cubic PbVO3 (Pm-3m) / r2SCAN / calculated band gap 0.0 eV
MnSn2 (I4/mcm), +2.4% uniaxial strain along [001] / WC / calculated band gap 0.0 eV
Ir3Fe (Pm-3m), (111) in-plane biaxial strain of +2.25%, no out-of-plane cell relaxation / BEEF-vdW / calculated band gap 0.0 eV
Ga8NAs4Sb3 (R3m), on the lattice of In8NAs4Sb3 / PBEsol / calculated band gap 0.0 eV